{"formula": "reaction Rh(acac)(cod)* → Rh(acac)* + cod* on Rh(211) precovered with 7.3 CO per nm²", "case": "1.78 nm² cell, acac: acetylacetonate, cod: 1,5-cyclooctadiene", "xc": "rev-vdW-DF2", "remark": "DFT didn't follow the whole path", "Rh-C distance in the transition state (breaking bond) [Å]": 2.47, "magnitude of the transition state's imaginary frequency (rigid slab) [cm-1]": 58, "net Bader charge on the adsorbate in the transition state [e]": 0.57, "zero-point correction to the forward barrier [eV]": -0.09}
{"formula": "Rh(CH2CHCH2)(CO)* → Rh(CO)* + CH2CHCH2* on AlCl-precovered (4.9 nm⁻²) Al/Rh-terminated RhAl(110)", "case": "cell cross-section 1.01 nm^2", "xc": "rev-vdW-DF2", "Rh-C distance in the transition state (breaking bond) [Å]": 3.49, "magnitude of the transition state's imaginary frequency (rigid slab) [cm-1]": 112, "net Bader charge on the adsorbate in the transition state [e]": -1.75, "zero-point correction to the forward barrier [eV]": -0.03}